DFT results

We ran DFT (PBEsol) on Zr18O4N17 (C2/m) and found that its total magnetic moment per atom is 0.00 μ_B/atom.
When NiHf₃S₆ (P2₁/m, No. 11) is calculated with r2SCAN meta-GGA, the total magnetic moment per atom is 0.00 μ_B/atom.
When Y11N13 (P4/mmm) is calculated with r2SCAN meta-GGA, the total magnetic moment per atom is 0.00 μ_B/atom.
When Fe₂Ag₃B (P2₁/m, No. 11) is calculated with r2SCAN meta-GGA (remark: the magnetic order is undecided), the total magnetic moment per atom is 0.00 μ_B/atom.
We ran r2SCAN meta-GGA on Ti₃C₂As (P3̄m1, No. 164) and found that its total magnetic moment per atom is 0.00 μ_B/atom.
We ran r2SCAN meta-GGA on Ti₇WN₈ (P4̄3m, No. 215) and found that its total magnetic moment per atom is 0.00 μ_B/atom.
When Zr₃Se (P4₂/n, No. 86) is calculated with r2SCAN meta-GGA, the total magnetic moment per atom is 0.00 μ_B/atom.
We ran r2SCAN meta-GGA on In8Ga7MoF32 (Pm) (remark: the magnetic order is undecided) and found that its total magnetic moment per atom is 0.06 μ_B/atom.
When La₂₄V₇BO₄₈ (Pm, No. 6) is calculated with HSE06 hybrid DFT (remark: the magnetic order is undecided), the total magnetic moment per atom is 0.17 μ_B/atom.
We ran r2SCAN meta-GGA on Zr4C3Bi2 (P-3m1) and found that its total magnetic moment per atom is 0.00 μ_B/atom.
When Cu₃NiO₆ (P3̄m1, No. 164) is calculated with r2SCAN meta-GGA, the total magnetic moment per atom is 0.10 μ_B/atom.
We ran r2SCAN meta-GGA on Ba3Ca4H12Cl2 (P-6) and found that its total magnetic moment per atom is 0.00 μ_B/atom.
When Cs₂La₂Ti₃O₁₀ (I4/mmm, No. 139) is calculated with r2SCAN+U+rVV10, the total magnetic moment per atom is 0.00 μ_B/atom.
We ran r2SCAN meta-GGA on K2MgSn (P63/mmc) and found that its total magnetic moment per atom is 0.00 μ_B/atom.
When Sr3Si2O7 (P21/c) is calculated with r2SCAN meta-GGA, the total magnetic moment per atom is 0.00 μ_B/atom.
When WNiBe (Ama2, No. 40) is calculated with r2SCAN meta-GGA, the total magnetic moment per atom is 0.00 μ_B/atom.